First-principles data

crystal, space group, case, functional, remark, result
(110)-oriented orthorhombic BaSbO₂Cl surface, Cmcm, "outermost layer Ba, subsurface Cl, from the bulk band edges", HSE06 hybrid DFT, -, conduction band minimum below the vacuum level 0.33 eV
trigonal HfP₂O₆Cl₂, P3̄m1, -, r2SCAN+rVV10, "The exfoliation energy lies outside the usual range, so it may be wrong", exfoliation energy per unit area 4.1 meV/Å²; exfoliation energy per atom 10 meV/atom; rigid-layer exfoliation energy 5.5 meV/Å²; monolayer ionization potential 7.91 eV